We ran rev-vdW-DF2 on the reaction SiH3Cl* → SiH2Cl* + H* on Si-terminated C54-TiSi2(111) precovered with 8.8 Br per nm² (1.36 nm² cell) (remark: this method missed its lab check on clean surfaces' barriers; the layer has a lower arrangement that the search missed; the barrier may be too high, as the path starts above the reactants' lowest state; the surface itself rearranges; counts from the reactant's rearranged layer; the top may be too high, as its layer is in a higher form than the reactant's; the search may have missed a lower arrangement of the layer; may include a further rebuilding of the surface; the layer is metastable) and found that its transition-state energy referenced to the vapour-phase reactant is 1.54 eV.
When an O atom (bonded to 1 Ga and 3 Zn; 3.93 Å from the defect) at interstitial H (charge +1; as a hydroxyl; nearest metals Zn at 2.6 Å, Ga at 2.8 Å, In at 2.8 Å, In at 2.8 Å and Ga at 2.9 Å) in amorphous phase of In-Ga-Zn-O with 2:1:3 cation stoichiometry is calculated with r²SCAN (remark: not checked against measurements; a learned potential made the glass; includes a lasting rearrangement of the glass; without the cell's charged background, about 0.2 eV higher per unit of positive charge; with the core hole its sign may differ), the initial-state O 1s core-level binding energy shift relative to the O average in the defect-free film is -0.12 eV and the initial-state ΔBE(O 1s) vs. the same atom without the defect is 0.01 eV.